DFT results

Compound & Space group & System & Theory & Remark & Smallest-magnitude principal value of the ⁹¹Zr hyperfine tensor [MHz] & ⁹¹Zr hyperfine interaction tensor eigenvalue of second-largest magnitude [MHz] & ⁹¹Zr principal hyperfine coupling constant of largest magnitude [MHz] \\
\hline
monoclinic zirconium(IV) oxide & P2$_1$/c & N interstitial (N$_{i}$), charge 0, spin 1/2, about C1 symmetry, nucleus: Zr with 7 O at 2.05 to 2.35 Å and 1 N at 2.74 Å, 2.74 Å from the atom with the most spin & HSE06 & this charge is never the stable one; the isotropic part is numerically unsure by about 3 MHz; the isotropic part lacks core polarization & 5.34 & 6.83 & 7.92 \\
HfZrO$_4$ (hafnium zirconate) & Pc & hafnium–oxygen divacancy (V$_{Hf}$–V$_{O}$), polar orthorhombic phase, Hf and Zr in alternate (001) planes, charge -1, spin 1/2, on the O site with 2 Hf and 1 Zr at a mean 2.11 Å, about C1 symmetry, nucleus: Zr with 7 O at 2.04 to 2.29 Å, 2.1 Å from the atom with the most spin & HSE06 & this charge is never the stable one; the isotropic part is numerically unsure by about 3 MHz; the isotropic part lacks core polarization & 12.6 & 13.6 & 14.2 \\